| crystal | method | Cd-I internuclear separation (center-ligand) [Å] | intrinsic atomic orbital (IAO) charge of the central Cd atom [e] | Bader partial charge on the Cd centre [e] |
|---|---|---|---|---|
| gaseous CdI2 | PBE0-D3(BJ) | 2.579 | 1.16 | 0.78 |